First-principles data

| Crystal | Space group | System | experiment | Theory | Calculated band-gap energy [eV] |
|---|---|---|---|---|---|
| cubic triiron silicide (Fe3Si) | #225 | +2.4% uniaxial strain along [001], other dimensions held | unstrained Fe3Si (Fm-3m): band gap = 0 eV (metallic, no gap) | DFT-LDA | 0.00 |
| C7H8N4S | P21 | at 2 GPa | - | GW (G0W0@r²SCAN) | 4.36 |
| ZnIn2GeO6 | R3 | -1.6% uniaxial strain along [0001] | - | evGW0@r²SCAN | 3.54 |
| rhombohedral InCuSe | #166 | - | - | HSE | 0.00 |
| rhombohedral VGaO3 | #161 | on the lattice of AlGaO3 | - | r²SCAN | 0.31 |
| monoclinic Ge2BiSc3Te8 | #6 | - | - | r²SCAN+rVV10 | 0.00 |
| TaMoO5 | P4/nmm | - | - | AM05 | 0.00 |
| trigonal VSiC2 | #156 | +1% uniaxial strain along [11-20], other dimensions held | - | GGA-PBEsol | 0.00 |
| tetragonal carborundum (SiC) | #115 | -1% biaxial strain in the (001) plane | unstrained SiC (α, P63mc): band gap = 2.99 eV (300 K, indirect) | BLYP | 0.00 |
| rhombohedral BaTiO3 | R3m | - | BaTiO3 (tetragonal, P4mm): band gap = 3.2 eV | GW (G0W0@PBE) | 4.11 |
| La2AlInO6 | R-3 | - | - | GW (G0W0@PBE) | 5.98 |
| tetragonal LiAg2SbSe4 | #111 | - | - | HSE | 1.95 |
| tetragonal Mn6ZnSnN2 | #123 | +1% uniaxial strain along [100] | - | GGA-PBEsol | 0.00 |
| tetragonal Cd4SSe2Te | #123 | - | - | LAK | 0.00 |
| rhombohedral Hf3Zr3PtCu | #146 | - | - | HSE12s+SOC | 0.00 |
| orthorhombic MnCoC2 | #38 | at 6 GPa | - | PBEsol+DMFT | 0.00 |
| tetragonal Cs3ReO4 | #121 | - | - | mTASK | 2.83 |
| cubic Rb2LiNF6 | #225 | - | - | r²SCAN | 3.05 |
| WTe3 | Cmcm | +3.6% shear strain between [001] and [100] | - | r²SCAN+rVV10 | 0.00 |
| tetragonal IrCuZnGa | #119 | - | - | v2-sregTM | 0.00 |
| triclinic Zn3CdGa2N2O4 | #1 | +1.5% uniaxial strain along [100], other dimensions held | - | vdW-DF2 | 0.89 |
| orthorhombic Co2Ni3Si10 | #71 | +1.2% biaxial strain in the (001) plane | - | DFT-LDA | 0.00 |
| trigonal YV2O6 | #162 | - | - | PBEsol+DMFT | 0.00 |
| B1 indium monoarsenide | - | at 1 GPa | InAs (phase not stated) at ambient pressure: band gap = 0.36 eV (300 K, thermal band gap) | HSE | 0.00 |